We ran DFT-r2SCAN on Sr2Ga2Ge (C2/m) and found that its bare plasma frequency ω_pl is 2.65 eV, its rms Fermi velocity ⟨v_F²⟩^(1/2) is 5.45 ×10⁵ m/s, its ρλ is 39.2 ×10⁻¹⁶ Ω m², its minimum plasma energy ħω_p is 1.13 eV, its highest plasma frequency ω_p in any direction is 4.00 eV and its resistivity × MFP along the best axis is 17.8 ×10⁻¹⁶ Ω m².